{"formula": "tellurium in a 15-micron silicon layer with a doping density of 1×10^14 cm^-3", "xc": "VASP (PBE, full mesh)", "last defect level's depth below Ec [eV]": 0.352, "log10 of the current density in the dark [A/cm²]": -16.3}